Calculated properties

Zr3Mn2GaN (space group Fd-3m) / r2SCAN meta-GGA / density: 6.86 g/cm^3 / ΔE vs. competing phases: 16 meV per atom / cohesive energy (E_coh): 5.28 eV per atom / N(EF): 0.46 per eV per atom
Y2CoTi2N5 (space group Cmcm) / r2SCAN meta-GGA / density: 5.79 g/cm^3 / ΔE vs. competing phases: 91 meV per atom / cohesive energy (E_coh): 6.13 eV per atom / N(EF): 0.19 per eV per atom
LuCo2Tl (space group Pmma) / r2SCAN meta-GGA / density: 11.58 g/cm^3 / ΔE vs. competing phases: 36 meV per atom / cohesive energy (E_coh): 4.09 eV per atom / N(EF): 0.49 per eV per atom
Sr2Ge3O8 (space group C2/m) / r2SCAN meta-GGA / density: 5.27 g/cm^3 / ΔE vs. competing phases: 51 meV per atom / cohesive energy (E_coh): 5.23 eV per atom
MnFe2 (space group I4/mmm) / r2SCAN meta-GGA / density: 7.53 g/cm^3 / ΔE vs. competing phases: 101 meV per atom / cohesive energy (E_coh): 4.09 eV per atom / N(EF): 0.58 per eV per atom
W2Ge (space group I4/mcm) / r2SCAN meta-GGA / density: 15.97 g/cm^3 / ΔE vs. competing phases: 340 meV per atom / cohesive energy (E_coh): 6.27 eV per atom / N(EF): 0.72 per eV per atom
ZrTiCr2Ge2 (space group P21/m) / r2SCAN meta-GGA / density: 6.61 g/cm^3 / ΔE vs. competing phases: 48 meV per atom / cohesive energy (E_coh): 4.69 eV per atom / N(EF): 0.54 per eV per atom
SnSF2 (space group P1) / r²SCAN+rVV10 / density: 3.82 g/cm^3 / ΔE vs. competing phases: 73 meV per atom / cohesive energy (E_coh): 3.90 eV per atom
ThC (thorium monocarbide) (space group P3m1) / r2SCAN meta-GGA / density: 10.52 g/cm^3 / cohesive energy (E_coh): 7.16 eV per atom / N(EF): 0.336 per eV per atom [experimental value: ThC (Fm-3m): density = 10.7 g/cm³, cohesive energy = 1435 kJ/mol (heats of formation)]
NiMo3Te3 (space group C2/m) / vdW-DF-cx / density: 8.12 g/cm^3 / ΔE vs. competing phases: 121 meV per atom / N(EF): 0.34 per eV per atom
Ho4Ga2AlSi2 (space group C2/m) / r2SCAN meta-GGA / density: 7.67 g/cm^3 / ΔE vs. competing phases: 9 meV per atom / N(EF): 0.46 per eV per atom
TaO2(CO2)2 (space group C2/m) / r²SCAN+rVV10 / density: 4.31 g/cm^3 / ΔE vs. competing phases: 312 meV per atom / cohesive energy (E_coh): 6.25 eV per atom / N(EF): 0.09 per eV per atom
V3As2O9 (space group P4bm) / r²SCAN+U / density: 4.04 g/cm^3 / ΔE vs. competing phases: 23 meV per atom
LiPbNdIrO6 (space group P21) / r²SCANh / density: 8.75 g/cm^3
TiV2Al (space group F-43m) / r2SCAN meta-GGA / density: 4.83 g/cm^3 / ΔE vs. competing phases: 35 meV per atom / cohesive energy (E_coh): 4.65 eV per atom / N(EF): 0.83 per eV per atom
GdZrO4 (space group P1) / r2SCAN meta-GGA / density: 6.63 g/cm^3 / ΔE vs. competing phases: 103 meV per atom / cohesive energy (E_coh): 6.86 eV per atom
Ba2TcO3 (space group Immm) / r2SCAN meta-GGA / density: 6.51 g/cm^3 / ΔE vs. competing phases: 116 meV per atom / cohesive energy (E_coh): 5.45 eV per atom / N(EF): 0.06 per eV per atom
Cu2ZrO4 (space group P-1) / r2SCAN meta-GGA / density: 6.08 g/cm^3 / ΔE vs. competing phases: 65 meV per atom / cohesive energy (E_coh): 5.53 eV per atom
Cd2Sc2O5 (space group C2/m) / r2SCAN meta-GGA / density: 5.59 g/cm^3 / ΔE vs. competing phases: 69 meV per atom / cohesive energy (E_coh): 5.34 eV per atom
Fe2W2O9 (space group Cmc21) / r²SCAN+U / density: 5.67 g/cm^3 / ΔE vs. competing phases: 71 meV per atom
Sn3SbAs (space group R-3m), no spin / r²SCAN+rVV10 / density: 6.80 g/cm^3 / cohesive energy (E_coh): 3.27 eV per atom / N(EF): 0.29 per eV per atom
HfWO4 (space group P21/c) / r2SCAN meta-GGA / density: 10.11 g/cm^3 / ΔE vs. competing phases: 37 meV per atom / cohesive energy (E_coh): 7.20 eV per atom / N(EF): 0.09 per eV per atom
LaNi8 (space group R-3m) / r2SCAN meta-GGA / density: 8.43 g/cm^3 / ΔE vs. competing phases: 108 meV per atom / cohesive energy (E_coh): 4.62 eV per atom / N(EF): 0.90 per eV per atom
Ni2Bi (space group Pmma) / r²SCAN+rVV10 / density: 9.39 g/cm^3 / ΔE vs. competing phases: 55 meV per atom / cohesive energy (E_coh): 4.07 eV per atom / N(EF): 0.84 per eV per atom
La12Ni6Sn (space group Im-3) / r2SCAN meta-GGA / density: 6.63 g/cm^3 / cohesive energy (E_coh): 4.44 eV per atom / N(EF): 1.092 per eV per atom
TiAuP (space group P21/m), no spin / r²SCAN+rVV10 / density: 9.46 g/cm^3 / cohesive energy (E_coh): 4.94 eV per atom / N(EF): 0.39 per eV per atom
MgVN2 (space group R-3m), no spin / r2SCAN meta-GGA / density: 4.68 g/cm^3 / N(EF): 0.65 per eV per atom
TlCd3O(OH)4F3 (space group P1) / r²SCAN+rVV10 / density: 6.28 g/cm^3 / ΔE vs. competing phases: 19 meV per atom / cohesive energy (E_coh): 3.55 eV per atom
YbNi3 (space group R-3m) / r2SCAN meta-GGA / density: 10.46 g/cm^3 / ΔE vs. competing phases: -7 meV per atom / cohesive energy (E_coh): 4.27 eV per atom / N(EF): 1.64 per eV per atom
HeRb2K2ZrPo4 (space group I41/acd), no spin / r2SCAN meta-GGA / density: 4.55 g/cm^3 / cohesive energy (E_coh): 2.63 eV per atom
Mn5PtAs2 (space group P4/nmm) / r²SCAN+rVV10 / density: 8.35 g/cm^3 / ΔE vs. competing phases: 13 meV per atom / cohesive energy (E_coh): 4.15 eV per atom / N(EF): 0.33 per eV per atom
TiVRuAl (space group F-43m) / r2SCAN meta-GGA / density: 6.50 g/cm^3 / cohesive energy (E_coh): 5.37 eV per atom / N(EF): 0.765 per eV per atom